Calculated properties

Q: What does HSE06 hybrid DFT give for Be on Ga's site in wurtzite GaN (P63mc) (net spin 1 μB at charge 0 and 0 μB at charge -1) (remark: this level is far from its measurements; such energies were too low in their lab check)?
A: The vertical emission energy for radiative capture of an electron by the defect in charge state 0 is 1.58 eV and the vertical optical transition energy for hole ionization at q = 0 is 1.63 eV.

Q: What does PBE0-D3(BJ) on r2SCAN+rVV10 geometries give for one NO molecule in B- and P-doped silica glass with B:P:Si = 3:2:14 (simulated as Si₂₈B₆P₄O₇₅) (remark: not checked against measurements; the glass is a bond-switching model; the search can miss sites where the gas takes an electron or reacts)?
A: The solution energy at the most stable site (relative to the free gas, negative if bound, median of 5 cells) is -0.26 eV.